Al6Zr5Hf [Ima2], long dopant–dopant distance / HSE06 hybrid DFT / density of states within about 0.4 eV of the Fermi energy: 0.518 states/eV per atom
Co2TaP2 [P-3m1], Te_P defect, substituted fraction x = 1/12 / DFT (PBEsol) / density of states within about 0.4 eV of the Fermi energy: 0.616 states/eV per atom
In2Sb2SeTe5 [Cm], Va_Te^{×} defect (site 3 of 5), 30-atom host supercell / r2SCAN meta-GGA (remark: doubtful: the average over energy may be far from the value at the Fermi level itself, and can even change the other way) / density of states within about 0.4 eV of the Fermi energy: 0.155 states/eV per atom
Sc4CNS2 [P2/m] / r2SCAN meta-GGA / density of states within about 0.4 eV of the Fermi energy: 0.251 states/eV per atom